{"formula": "Ba-Cd-Bi compound Ba2CdBi2", "sg": "Cmc2_1, #36", "case": "V_Cd^× defect, relative to the pure elements, supercell of 30 atoms", "xc": "r2SCAN", "ΔEf [eV]": 1.78}
{"formula": "Nb-Mn-Rh compound Nb2Mn3Rh", "sg": "P6_3/mmc, #194", "case": "Nb_Rh^× defect, relative to the pure elements, supercell of 36 atoms", "xc": "r2SCAN", "ΔEf [eV]": 1.70}
{"formula": "Ca-Mg-Ag compound Ca4MgAg3", "sg": "P4/mmm, #123", "case": "Ag_Mg^× defect, relative to the pure elements, supercell of 32 atoms", "xc": "r2SCAN+D3(BJ)-ATM", "ΔEf [eV]": -0.71}
{"formula": "ordered ZnS0.125Se0.875", "sg": "R3m, #160", "case": "V_Zn^× defect (site 8 of 8), relative to the pure elements, supercell of 48 atoms", "xc": "PBEsol", "ΔEf [eV]": 3.37}
{"formula": "Hf6ZrN7 (hafnium zirconium nitride)", "sg": "C2/m, #12", "case": "Zr_Hf^× defect (site 3 of 3), relative to the pure elements, supercell of 42 atoms", "xc": "r2SCAN", "ΔEf [eV]": -0.19}
{"formula": "Sn2SiGe3", "sg": "I-4m2, #119", "case": "V_Ge^× defect (next to 4 Sn), relative to the pure elements, supercell of 30 atoms", "xc": "r2SCAN", "ΔEf [eV]": 1.43}
{"formula": "Zr2AuAg", "sg": "P4/mmm", "case": "neutral Zr vacancy, 32-atom cell, from the pure elements", "xc": "r2SCAN+SOC", "ΔEf [eV]": 1.71}
{"formula": "Mg-Ni-Ag compound Mg2NiAg", "sg": "Fm-3m, #225", "case": "V_Ag^× defect, relative to the pure elements, supercell of 32 atoms", "xc": "HSE06", "remark": "doubtful: it includes the strain energy of another functional's geometry", "ΔEf [eV]": 0.56}
{"formula": "LaZrTaN3", "sg": "P21/m", "case": "neutral La vacancy, 24-atom cell, from the pure elements", "xc": "r2SCAN", "ΔEf [eV]": 3.62}
{"formula": "Mn-Pd-Ga compound MnPd2Ga", "sg": "I4/mmm, #139", "case": "Mn_Pd^× defect, relative to the pure elements, supercell of 32 atoms", "xc": "SevenNet-l3i5 (machine-learned potential)", "ΔEf [eV]": 1.10}
{"formula": "Y-Ag-In compound Y5Ag2In", "sg": "I4/mcm, #140", "case": "V_In^× defect, relative to the pure elements, supercell of 32 atoms", "xc": "PBEsol", "ΔEf [eV]": 2.41}
{"formula": "Si5Ge3Sn2", "sg": "Imm2", "case": "neutral Si vacancy (site 1 of 5), 30-atom cell, from the pure elements", "xc": "HSE06", "remark": "doubtful: it includes the strain energy of another functional's geometry", "ΔEf [eV]": 2.24}
{"formula": "WTi5C4Si2", "sg": "P3m1, #156", "case": "V_Ti^× defect (site 5 of 5), relative to the pure elements, supercell of 48 atoms", "xc": "GAM", "remark": "doubtful: it includes the strain energy of another functional's geometry", "ΔEf [eV]": 5.95}
{"formula": "CdHg6Te7 (cadmium mercury telluride)", "sg": "P1, #1", "case": "Hg_i^× defect, relative to the pure elements, supercell of 28 atoms", "xc": "PET-OMat-S (machine-learned potential)", "ΔEf [eV]": 1.16}
{"formula": "Pd-Au-Ag-In compound Pd2Au3AgIn3", "sg": "P-62m, #189", "case": "V_Au^× defect, relative to the pure elements, supercell of 27 atoms", "xc": "PBEsol", "ΔEf [eV]": 0.42}
{"formula": "YScTa2O8", "sg": "P2", "case": "neutral H interstitial, 24-atom cell, from the pure elements", "xc": "PET-OMat-S (machine-learned potential)", "ΔEf [eV]": 1.08}
{"formula": "Ba2LaTi2O7 (barium lanthanum titanium oxide)", "sg": "I4/mmm, #139", "case": "V_Ba^× defect, relative to the pure elements, supercell of 24 atoms", "xc": "LDA", "remark": "doubtful: it includes the strain energy of another functional's geometry", "ΔEf [eV]": 3.01}
{"formula": "CsAuI4O12", "sg": "C2", "case": "neutral I vacancy (site 2 of 2), 36-atom cell, from the pure elements", "xc": "LDA", "remark": "doubtful: it includes the strain energy of another functional's geometry", "ΔEf [eV]": 3.72}
{"formula": "Hf-Pd-Bi compound HfPd9Bi2", "sg": "P4/mmm, #123", "case": "N_i^× defect, relative to the pure elements, supercell of 24 atoms", "xc": "rMS-RPBEl", "remark": "doubtful: it includes the strain energy of another functional's geometry", "ΔEf [eV]": 1.74}
{"formula": "CrAg3S4", "sg": "I-42m", "case": "neutral Ag vacancy (site 1 of 2), 32-atom cell, from the pure elements", "xc": "r2SCAN", "ΔEf [eV]": 0.87}
{"formula": "Hg3Zn5S6Se2", "sg": "P3m1, #156", "case": "V_Zn^× defect (site 4 of 5), relative to the pure elements, supercell of 48 atoms", "xc": "r2SCAN", "ΔEf [eV]": 3.36}
{"formula": "Ba-Zn compound Ba4Zn3", "sg": "R-3m, #166", "case": "V_Zn^× defect (8-fold site), 28-atom simulation cell, Zn-rich chemical potentials", "xc": "MACE-MPA-0 (machine-learned potential)", "ΔEf [eV]": 0.58}
{"formula": "ZnIn2VO6 (zinc indium vanadium oxide)", "sg": "P1, #1", "case": "v_In^× defect (site 1 of 2), relative to the pure elements, supercell of 30 atoms", "xc": "r2SCAN", "ΔEf [eV]": 2.68}
{"formula": "Mn-Fe-Ga compound MnFe6Ga6", "sg": "Immm, #71", "case": "V_Ga^× defect (10-fold site), relative to the pure elements, supercell of 26 atoms", "xc": "PBEsol", "ΔEf [eV]": 1.50}
{"formula": "Ca2Pt3PdSi4 (calcium platinum palladium silicide)", "sg": "C222, #21", "case": "V_Pt^× defect (5-fold site), relative to the pure elements, supercell of 30 atoms", "xc": "SCAN+rVV10", "remark": "doubtful: it includes the strain energy of another functional's geometry", "ΔEf [eV]": 4.30}
{"formula": "In2GaPAs2", "sg": "Pm, #6", "case": "In_Ga^× defect (next to 3 As and 1 P), relative to the pure elements, supercell of 24 atoms", "xc": "vdW-DF3-opt2", "remark": "doubtful: it includes the strain energy of another functional's geometry", "ΔEf [eV]": 0.22}
{"formula": "SrMg2N2 (strontium magnesium nitride)", "sg": "P4mm, #99", "case": "N_i^× defect, relative to the pure elements, supercell of 30 atoms", "xc": "MACE-MPA-0 (machine-learned potential)", "ΔEf [eV]": 0.08}
{"formula": "Ni3Au3InSn5", "sg": "P3m1", "case": "neutral Au-on-Ni antisite (site 2 of 3), 36-atom cell, from the pure elements", "xc": "AM05", "remark": "doubtful: it includes the strain energy of another functional's geometry", "ΔEf [eV]": 0.43}
{"formula": "Ag-Cu compound Ag7Cu", "sg": "P4/mmm, #123", "case": "V_Cu^× defect, 32-atom simulation cell, Cu-rich chemical potentials", "xc": "r2SCAN+SOC", "remark": "doubtful: it includes the strain energy of another functional's geometry", "ΔEf [eV]": 0.40}
{"formula": "AlB2P3", "sg": "Pmm2", "case": "neutral B vacancy (site 3 of 3), 48-atom cell, from the pure elements", "xc": "HSE06", "remark": "doubtful: it includes the strain energy of another functional's geometry", "ΔEf [eV]": 3.08}
{"formula": "Ta-Mo compound Ta3Mo5", "sg": "Cmmm, #65", "case": "Mo_Ta^× defect (site 2 of 2), 32-atom simulation cell, Mo-rich chemical potentials", "xc": "vdW-DF-cx", "remark": "doubtful: it includes the strain energy of another functional's geometry", "ΔEf [eV]": -0.09}
{"formula": "Ti4CSb2P", "sg": "P-3m1, #164", "case": "V_C^× defect, relative to the pure elements, supercell of 32 atoms", "xc": "PBEsol", "ΔEf [eV]": 2.59}